First-principles data

Q: What does HSE06-D3//r2SCAN+rVV10 give for SiMe3(NMe2) adsorbed on hydroxylated anatase TiO2(001), with 4.7 terminal OH per nm² (coverage 0.78 per nm², reacted: SiC5H16N (with H from the surface, unbound)) (remark: not checked against measurements; the real surface's reconstruction is left out; other products may be lower)?
A: The reactive adsorption energy from the gas (negative if exothermic) is -1.38 eV.